{"compound": "burnt lime", "space_group": "No. 225", "system": "in tension along [100], other stresses relaxed", "method": "r2SCAN", "remark": "not checked against measurements; in r2SCAN an instability sets in before the peak", "engineering strain at the peak of the tensile stress–strain curve [%]": 17.5}
{"compound": "aqueous 1:1 reaction of [Rh(H2O)6]³⁺ with the SO4²⁻ anion yielding [Rh(SO4)(H2O)5]⁺ plus H2O", "system": "ligand, in any protonation state: sulfate", "method": "r2SCAN-D4/SMD//B3LYP-D4 with 12 explicit outer waters", "remark": "the same calculation in ωB97M-V/SMD missed its lab check; the method's mean absolute error on like measurements is 2.9 log units", "log stability constant (log₁₀ K) at 25 °C": 7.9}
{"compound": "amorphous indium gallium oxide with an atomic In:Ga ratio of 3:1", "system": "In atom (bonded to 6 O; 2.74 Å from the defect) at interstitial H (charge -1; as H on metal; nearest metals In at 1.8 Å, Ga at 2.1 Å, In at 2.7 Å, In at 2.9 Å and In at 3.3 Å)", "method": "r2SCAN", "remark": "such values missed their lab check, which had only other elements; a learned potential made the glass; usually not the lowest form at this charge", "¹¹⁵In nuclear quadrupole coupling constant (C_Q) [MHz]": 312, "asymmetry parameter of the nuclear quadrupole interaction": 0.59}
{"compound": "amorphous InGaZnO4 with 6.9 OH per nm²", "system": "O atom (in ClH2OSi; bonded to H and Si; donating an H bond to O) of the adsorbed product of the step O-SiHCl2* + H2O → O-SiHCl(OH)* + HCl (earlier: SiHCl3 binds at O-H and loses Cl as HCl), coverage 0.86 per nm²", "method": "PBEsol ΔSCF on r2SCAN+rVV10 geometries", "remark": "not checked against measurements; one small patch, and a learned potential made the glass; the surface is metastable, as it has a lower form; the product may have lower forms", "O 1s BE shift from O with 2 bonded H neighbors in H2O vapor [eV]": -3.30}
{"compound": "silicon interstitial close to the SiO2/Si3N4 interface", "system": "2.3 Å into the amorphous Si3N4 from interface 1, bonded to 2 N at charge +2, bonded to 1 N + 3 Si at charge -2", "method": "HSE06", "remark": "one site in one model; the glass itself may hold the carrier; its rebonding leaves an atom further out short of a bond; not converged with the cell's size; this method missed its lab check", "ε(+2/+1) − E_VBM, a-Si3N4 [eV]": 0.85, "E_CBM(a-Si3N4) − ε(+2/+1) [eV]": 3.59, "ε(+2/+1) − E_VBM, a-SiO2 [eV]": 3.27, "E_CBM(a-SiO2) − ε(+2/+1) [eV]": 4.20}
{"compound": "sapphire (aluminum(III) oxide)", "system": "Ru on the Al site (Ru_Al), charge 0, spin 1/2, about C3 symmetry, nucleus: Al with 6 O at 1.84 to 2.02 Å, 2.67 Å from the atom with the most spin", "method": "HSE06", "remark": "the isotropic part lacks core polarization", "smallest-magnitude principal value of the ²⁷Al hyperfine tensor [MHz]": 0.87, "principal ²⁷Al hyperfine coupling of second-largest magnitude [MHz]": 0.87, "²⁷Al principal hyperfine constant Aii (largest in magnitude) [MHz]": 3.53}
{"compound": "otherwise H-terminated Si(001)-(2×1)", "system": "reaction Si(SiH3)4(g) → Si(SiH3)3* + SiH3* (dissociative adsorption) at the two atoms of one dimer (bare Si and bare Si), 2.36 nm² cell", "method": "transition-state theory on HSE06-D3(BJ)//r2SCAN+rVV10", "remark": "r2SCAN+rVV10 missed its lab check on barriers", "log10 k for the surface reaction of the adsorbed reactant (k in s⁻¹, 400 °C)": 8.9, "log10 k for the surface reaction of the adsorbed reactant (k in s⁻¹, 600 °C)": 9.7, "log10 k for the surface reaction of the adsorbed reactant (k in s⁻¹, 800 °C)": 10.2, "log10 k for the surface reaction of the adsorbed reactant (k in s⁻¹, 1000 °C)": 10.5}
{"compound": "amorphous phase of In-Ga-Zn-O with 3:2:1 cation stoichiometry", "system": "O atom (bonded to 2 Ga and 1 Zn; 2.82 Å from the defect) at an O vacancy holding one H (charge +1; as H on metal; the missing O was bonded to 2 In, 1 Ga and 1 Zn; nearest metals Ga at 1.8 Å, Zn at 2.1 Å, In at 2.2 Å, In at 2.5 Å and In at 3.4 Å)", "method": "HSE06 on r2SCAN geometries", "remark": "such values missed their lab check; a learned potential made the glass", "¹⁷O quadrupole coupling constant (C_Q) [MHz]": 6.14}
{"compound": "hydroxylated α-cristobalite SiO2(101) (single silanols, 4.9 OH/nm²)", "system": "Cl atom (in Cl2HOV; bonded to V; one of 2 alike) of the adsorbed product of the step O-VCl3* + H2O → O-VCl2(OH)* + HCl (earlier: VCl4 binds at O-H and loses Cl as HCl), coverage 0.61 per nm²", "method": "r2SCAN+rVV10", "remark": "the product may have lower forms", "length of the Cl–V bond [Å]": 2.16, "height above the topmost non-hydrogen atom of the adsorbate-free surface [Å]": 2.3}
{"compound": "ZrO2:Lu (Pca2₁, 6.25% cation-site substitution, 1.56% of O sites vacant for charge balance)", "system": "clamped to the polar phase's (001) plane at -2% biaxial strain, in its own lowest orientation, one quasi-random Zr30Lu2O63 cell", "method": "PBEsol", "remark": "not checked against measurements", "min(apc, bpc, cpc) [Å]": 4.960, "intermediate edge length of the pseudocubic cell [Å]": 5.155, "longest pseudocubic axis [Å]": 5.285}
{"compound": "CH3NCCH(ads) → CH3N(ads) + CHC(ads) on ScSi(010) (Sc/Si termination, cell axes c < a < b)", "method": "optB88-vdW//rev-vdW-DF2", "remark": "the same calculation in rev-vdW-DF2 missed its lab check", "ETS − EIS, with the adsorbed reactant as initial state [eV]": 1.34}
{"compound": "second transition state in the aqueous cleavage of the Ge-Ge bond of Ge(OH)2-Ge on an edge of a ten-atom cage cut from germanium and capped with H, as on a (100) face (a cluster model of germanium) by OH⁻", "system": "3 further explicit waters, etchant at 1 mol/L, associative path; at this point: Ge-Ge breaks", "method": "B3LYP-D4/C-PCM", "Ge–Ge distance to the leaving group [Å]": 3.154, "imaginary frequency magnitude [cm⁻¹]": 62}